Calculated properties

gas-phase CH3OH activation by Mo(CO)5 through oxidative addition to yield MoH(CH3O)(CO)5
functional: transition-state theory with Eckart tunneling on PW6B95-D3(BJ)//ωB97X-D3(BJ)
remark: the same calculation in ωB97M-V missed its lab check on rates; may be far slower at low pressure
log₁₀ of the second-order rate constant (cm³ molecule⁻¹ s⁻¹) in the infinite-pressure limit at 100 °C: -28.7
log₁₀ of the second-order rate constant (cm³ molecule⁻¹ s⁻¹) in the infinite-pressure limit at 200 °C: -25.6
log₁₀ of the second-order rate constant (cm³ molecule⁻¹ s⁻¹) in the infinite-pressure limit at 300 °C: -23.5
log₁₀ of the second-order rate constant (cm³ molecule⁻¹ s⁻¹) in the infinite-pressure limit at 400 °C: -22.0